Simulation summary

crystal  space group  system  measured  functional  result
monoclinic CuVO3  No. 15  -  -  r2SCAN+U  density 4.44 g/cm³; energy above competing phases 38 meV/atom
rhombohedral LaGd2Ni9  No. 166  -  -  r²SCAN  density 9.34 g/cm³; energy above competing phases 5 meV/atom; cohesive energy 4.79 eV/atom; states at Fermi level 0.77 per eV per atom
stannite Cu2ZnGeS4  No. 121  -  density = 4.354 g/cm³ (stannite, 300 K, X-ray)  r²SCAN  density 4.41 g/cm³; energy above competing phases -1 meV/atom; cohesive energy 3.68 eV/atom
cubic BiCd24Be7Se32  No. 215  -  -  r2SCAN+rVV10  density 5.53 g/cm³; energy above competing phases 64 meV/atom; cohesive energy 3.00 eV/atom; states at Fermi level 0.13 per eV per atom
MgCd2S3  Cmc21  -  -  r2SCAN+rVV10  density 3.96 g/cm³; energy above competing phases 17 meV/atom; cohesive energy 3.36 eV/atom
tetragonal Nd5Ni2Sb  No. 140  -  -  r²SCAN  density 7.46 g/cm³; energy above competing phases 33 meV/atom; states at Fermi level 0.81 per eV per atom
monoclinic NiIrGa  No. 12  -  -  r²SCAN  density 13.76 g/cm³; energy above competing phases 17 meV/atom; cohesive energy 5.16 eV/atom; states at Fermi level 0.45 per eV per atom
hexagonal NdPd2Pt3  No. 191  -  -  r²SCAN  density 14.30 g/cm³; energy above competing phases -8 meV/atom; states at Fermi level 0.74 per eV per atom
orthorhombic Te2SeO7  No. 31  -  density = 4.85 g/cm³ (X-ray diffraction)  r²SCAN  density 4.73 g/cm³; energy above competing phases 23 meV/atom; cohesive energy 3.58 eV/atom
cubic PrMg  No. 221  -  -  r²SCAN  density 4.55 g/cm³; energy above competing phases -18 meV/atom; states at Fermi level 1.04 per eV per atom
orthorhombic La5Sn2Ge  No. 55  -  -  r2SCAN+rVV10  density 6.32 g/cm³; energy above competing phases 21 meV/atom; cohesive energy 4.87 eV/atom; states at Fermi level 0.51 per eV per atom
hexagonal GdPdPb  No. 189  -  -  r²SCAN  density 11.29 g/cm³; energy above competing phases -64 meV/atom; cohesive energy 4.42 eV/atom; states at Fermi level 0.43 per eV per atom
orthorhombic BeSiN2  -  -  density = 3.24 g/cm³ (298 K, X-ray)  r²SCAN  density 3.24 g/cm³; energy above competing phases -143 meV/atom; cohesive energy 5.91 eV/atom
orthorhombic ErAsSe  No. 62  -  -  r²SCAN  density 8.18 g/cm³; energy above competing phases -27 meV/atom; states at Fermi level 0.01 per eV per atom
monoclinic Cu5Al  No. 12  -  -  r²SCAN  density 8.06 g/cm³; energy above competing phases 8 meV/atom; cohesive energy 3.97 eV/atom; states at Fermi level 0.30 per eV per atom
orthorhombic Ga4TiO8  No. 64  NSP calculation  -  r²SCAN  density 5.46 g/cm³; cohesive energy 5.30 eV/atom